Computed values

r2SCAN+U predicts that Co1 Cs3 F8 K3 (space group No. 12) has a nearest neighbours (Co–F) of 2.10 Å, a nearest neighbours (K–F) of 2.61 Å and a nearest neighbours (Cs–F) of 2.91 Å.